Simulation summary

anatase TiO2 with 2 N for O and 1 O vacancy in 16 formula units, lowest arrangement found, stress-free, space group Pm, the ideal anatase cell's axes a ≤ b by PBEsol (remark: the same calculation in r2SCAN+rVV10 missed its lab check) => soft phonon frequency for polarization along a 248 cm^-1, b-axis soft-mode frequency 234 cm^-1, ω_soft (E ∥ c) 310 cm^-1, soft-mode share of the a-axis lattice permittivity 0.10, soft-mode dielectric strength normalised to the sum over all polar phonons (E ∥ b) 0.48, soft-mode dielectric strength normalised to the sum over all polar phonons (E ∥ c) 0.11
anatase TiO2, (100) film at 0% biaxial strain, space group I41/amd, the ideal anatase cell's axes by r2SCAN+rVV10 (remark: this method missed its lab check; r2SCAN+rVV10 missed a lab check of how strain shifts anatase's soft mode) => soft phonon frequency for polarization along a 240 cm^-1, b-axis soft-mode frequency 239 cm^-1, ω_soft (E ∥ c) 340 cm^-1, soft-mode share of the a-axis lattice permittivity 0.82, soft-mode dielectric strength normalised to the sum over all polar phonons (E ∥ b) 0.82, soft-mode dielectric strength normalised to the sum over all polar phonons (E ∥ c) 1